Simulation summary

1. CaMgN₄Zr₂ [R-3m, #166]: GGA-PBEsol mass density 5.18 g/cc
2. B₂La₅N₆ [C2/m, #12]: r2SCAN+rVV10 mass density 6.62 g/cc, decomposition energy (negative if stable) -9 meV per atom, energy of cohesion 6.41 eV atom⁻¹, total DOS at the Fermi energy 0.09 per eV per atom [expt.: B2La5N6 (monoclinic): density = 6.55 g/cm³ (X-ray density)]
3. AlNaS₂ [I-42d, #122]: r2SCAN+rVV10 mass density 2.14 g/cc, decomposition energy (negative if stable) -45 meV per atom, energy of cohesion 4.17 eV atom⁻¹
4. Cd₂CsCuSe₃ [Ama2, #40]: r2SCAN+rVV10 mass density 5.58 g/cc, decomposition energy (negative if stable) 55 meV per atom, energy of cohesion 2.99 eV atom⁻¹